DFT results

crystal; space group; system; functional; remark; net magnetic moment μ [Bohr magnetons per atom]
Co2 Ge2 Th1; P4/nmm; ferromagnetic configuration; r2SCAN; doubtful; 0.13